Computed values

At the transition-state theory on optB88-vdW//r2SCAN+rVV10 level, the reaction N-H* + SiMe3(NMe2) → N-SiMe3* + HNMe2 (SiMe3(NMe2) = (dimethylamino)trimethylsilane) on amorphous Si3N4 with 4.3 F and 4.3 NH per nm² (1.16 nm² cell, gas at 10 Pa) (remark: r2SCAN+rVV10 missed its lab check on sticking probabilities; its edge-sharing tetrahedra may be unusually reactive; one patch of a glass that a learned potential made; the slab has a lower form) shows a log10 of the net rate per site in s⁻¹ at 150 °C, for this reaction in the absence of competing ones of -6.5, a log10 of the net rate per site in s⁻¹ at 250 °C, for this reaction in the absence of competing ones of -5.7, a log10 of the net rate per site in s⁻¹ at 350 °C, for this reaction in the absence of competing ones of -5.1 and a log10 of the net rate per site in s⁻¹ at 450 °C, for this reaction in the absence of competing ones of -4.7.

According to transition-state theory on r2SCAN+rVV10, the reaction OH* + BuSH → SBu* + H2O (BuSH = butanethiol) on methylated a-SiO$_{2}$ representing SiOCH, with surface densities of 2.8 nm⁻² for Si-CH$_{3}$ and 1.4 nm⁻² for OH (1.45 nm² cell, gas at 10 Pa) (remark: this method missed its lab check on sticking probabilities; one patch of a glass that a learned potential made; the slab may have a lower form; with estimated vibrations) has a log10 of the net rate per site in s⁻¹ at 150 °C, for this reaction in the absence of competing ones of -12.8, a log10 of the net rate per site in s⁻¹ at 250 °C, for this reaction in the absence of competing ones of -10.6, a log10 of the net rate per site in s⁻¹ at 350 °C, for this reaction in the absence of competing ones of -9.1 and a log10 of the net rate per site in s⁻¹ at 450 °C, for this reaction in the absence of competing ones of -8.0.